formula & symmetry & theory & result \\
\hline
LaIn3S6 & P21/m, no. 11 & r²SCAN+rVV10 & enthalpy of formation -1.21 eV/atom \\
CdSb2(1 1 0) surface & I4122, no. 98 & r2SCAN & surface energy per unit area 0.34 J/m^2 \\
RbIn5S8 & C2/m, no. 12 & HSE06 & atomic volume 24.2 Å³/atom \\
YTe2 & P4/nmm, no. 129 & r²SCAN+rVV10 & atomic volume 28.9 Å³/atom \\
Cu3Mo2O9 & P-1, no. 2 & r2SCAN & calculated energy gap 1.26 eV \\
chalcopyrite CuAlTe2(1 0 1) surface & - & r2SCAN & surface energy per unit area 0.43 J/m^2 \\
Ni5GeP & P4/mmm, no. 123 & r2SCAN & compression modulus 211 GPa \\
Cu17In2 & R-3m, no. 166 & r2SCAN & shear modulus 41 GPa; modulus of elasticity 111 GPa \\